Calculated properties

compound; space group; case; method; avg. 1NN radial relaxation around the defect (+ outward, − inward) [Å]; largest displacement of a host atom [Å]
In₂GaAsSb₂; P4̄m2, No. 115; neutral In_{Ga} center, supercell of 24 atoms; r²SCAN; 0.122; 0.133